Within r²SCAN+SOC, the Cs2NbCl4I2 (100) surface [I4/mmm] (7.7 Å thin film) is found to have a density of states within about 0.2 eV of the Fermi energy of 1.041 states/eV per atom.